Computed values

## Nb4CaO11 (P6322), neutral missing Ca atom (v_Ca), at the Ca-rich extreme
r2SCAN results
defect formation energy: 10.62 eV

## Au2ZnF8 (P21/c), Al substitutional on Zn (Al_Zn), Δμ at the growth limit of lowest defect ΔHf
r²SCAN with HSE06 band edges results
remark: further charges may be stable
formation energy with Fermi level at valence band top (charge +1): -1.17 eV
formation energy with Fermi level at valence band top (charge 0): 1.52 eV

## SrCdSbBr (R-3m)
r²SCAN+rVV10 results
exfoliation energy: 14.2 meV/Å²
exfoliation energy: 35 meV/atom
layer ionisation energy: 4.71 eV
layer electron affinity: 3.83 eV

## InPd3Ca2(10-11) slab (R-3m), terminated by half a plane of Pd, with Ca beneath
r2SCAN results
work function: 2.90 eV

## chalcopyrite zinc silicon diarsenide(001) slab (I-42d), terminated by half a plane of As, with ZnSi beneath, from the bulk band edges
r2SCAN results
ionization energy: 5.40 eV

## TaOI2 (C2/m), missing O atom (v_O)
HSE06 results
transition level above valence band (+2/+1): 0.92 eV
transition level below conduction band (+2/+1): 0.76 eV

## TlF (thallous fluoride) (Pbcm), (201) slab, Tl-terminated, with F, Tl and F beneath
r²SCAN+rVV10 results
surface energy: 0.27 J/m2

## zinc blende SiGe, complex of a C substitutional on Si and a P substitutional on Ge (C_Si–P_Ge), atomically ordered alloy
HSE06 results
remark: C_Si–P_Ge(0) can rearrange into a lower defect; C_Si(0) can rearrange into a lower defect
binding energy (positive if they attract) (between neutral defects): 0.00 eV

## VNb4Si3(101) slab (I4/mcm), Nb-terminated, with Si beneath
r2SCAN results
surface energy: 2.40 J/m2

## Zn4TeSe3 (R3m)
r²SCAN+rVV10 results
energy of formation: -0.73 eV/atom

## K2TeO3 (potassium tellurate(IV)) (P-3), H interstitial (H_i)
HSE06 results
remark: further charges may be stable
transition level above valence band (+1/-1): 3.39 eV
transition level below conduction band (+1/-1): 1.37 eV

## low-temperature WLa2O6, missing La atom (v_La), 4a position (0.24, 0.05, 0.17), optimal growth conditions for forming this defect
r²SCAN with HSE06 band edges results
remark: further charges may be stable
formation energy with Fermi level in mid gap: 1.51 eV

## CuY3GeS7(10-10) slab (P63), terminated by half a plane of Cu, with 2 S beneath, from the bulk band edges
HSE06 results
electron affinity: 3.30 eV

## LiDyP4O12 (C2/c), (001) surface, ending in half a plane of O over O, half a plane of O and P, from the bulk band edges
r2SCAN results
remark: 4f levels left out
ionization energy: 10.12 eV

## GaInCu2Te2Se2 (C2), missing Cu atom (v_Cu), Wyckoff position 2b at (0, 0.27, 0.5)
HSE06 results
transition level above valence band (0/-1): 0.03 eV
transition level below conduction band (0/-1): 0.94 eV

## Ga4GeSb2Te (I-42m), F substitutional on Te (F_Te)
r²SCAN+rVV10 with HSE06 band edges results
zero phonon line (hole capture at charge 0): 0.61 eV
relaxation energy (hole capture at charge 0): 0.27 eV
mean phonon energy (hole capture at charge 0): 13 meV
lower bound on the Huang Rhys factor (hole capture at charge 0): 20.2
classical barrier to nonradiative capture (hole capture at charge 0): 0.10 eV
emission peak if radiative (hole capture at charge 0): 0.33 eV